First-principles data

Experiment gives Fe2O3 (haematite, R-3c) a mean surface energy of 1.357 J/m² (surface free energy in vacuo). At the r2SCAN+U level, a (101̄7)-oriented surface of hematite (Fe₂O₃) shows a γ_surf of 1.5 J/m^2.
At the r2SCAN meta-GGA level, a (101)-oriented surface of scheelite CeGeO₄ shows a γ_surf of 1.1 J/m^2.
According to r2SCAN meta-GGA, a (100)-oriented surface of Be₂Ge₂As₃P (space group C2) has a γ_surf of 1.1 J/m^2.
At the r2SCAN meta-GGA level, a (101̄0)-oriented surface of LiAg₃Au₃ (space group P6₃/m) shows a γ_surf of 0.9 J/m^2.
At the r2SCAN meta-GGA level, the (100) surface of VCr2Si6 (space group C222) shows a γ_surf of 2.0 J/m^2.
According to r2SCAN meta-GGA, a (201̄)-oriented surface of Nd₃Pd₅Sn₅ (space group C2/m) (remark: perhaps lowered by a distortion) has a γ_surf of 0.9 J/m^2.
According to r2SCAN meta-GGA, a (001)-oriented surface of TbScS₃ (space group Pnma) has a γ_surf of 0.9 J/m^2.
At the r2SCAN+U+rVV10 level, a (010)-oriented surface of CrTiNbO₆ (space group Pc) shows a γ_surf of 1.5 J/m^2.